Simulation summary

## KVCl6 [#216]
DFT-PBEsol results
energy of formation: -1.30 eV/atom

## GeCl3 [#148]
SCAN+rVV10 results
energy of formation: -1.04 eV/atom

## InCdGaF6 [#149]
DFT-PBEsol results
energy of formation: -2.25 eV/atom

## KPbF3 [#59]
PET-MAD-S 1.6+D3(BJ) (machine-learned potential) results
energy of formation: -2.69 eV/atom

## HfNiCuIn [#216]
WC results
energy of formation: -0.36 eV/atom

## Ga3NP2 [C222]
optB86b-vdW results
remark: doubtful: it includes the strain energy of another functional's geometry
energy of formation: -0.32 eV/atom

## ScInSb2Te6 [#44]
optB86b-vdW results
remark: doubtful: it includes the strain energy of another functional's geometry
energy of formation: -0.30 eV/atom

## ZnPbF6 [#148]
DFT (LDA) results
remark: doubtful: it includes the strain energy of another functional's geometry
energy of formation: -2.27 eV/atom

## Mg2CdSc6Hg3 [#65]
AM05 results
remark: doubtful: it includes the strain energy of another functional's geometry
energy of formation: -0.33 eV/atom

## Y2AgSi [#225]
WC results
energy of formation: -0.53 eV/atom

## CaCuSn [#129]
DFT (r2SCAN) results
energy of formation: -0.47 eV/atom

## Ti2MoC [#12]
DFT-PBEsol results
energy of formation: -0.44 eV/atom